First-principles data

formula & space group & method & result \\
\hline
tetragonal RhPtCu$_4$ & P4/mmm & PET-OMAD-S (machine-learned potential) & arithmetic mean of the Voigt and Reuss shear moduli 45.10 GPa; E$_{Hill}$ 124.7 GPa; C$_{11}$ 276.1 GPa; C$_{12}$ 128.0 GPa; C$_{13}$ 176.4 GPa; C$_{33}$ 168.7 GPa \\
tetragonal Zr$_2$AgIn & P4/mmm & HSE06 hybrid DFT & C$_{13}$ 91.28 GPa; C$_{33}$ 138.6 GPa; C$_{44}$ 66.45 GPa; Poisson's ratio (Voigt–Reuss–Hill average) 0.338; longitudinal wave velocity of the polycrystalline aggregate 4.387 km s⁻¹; S-wave velocity of the polycrystalline material 2.172 km s⁻¹ \\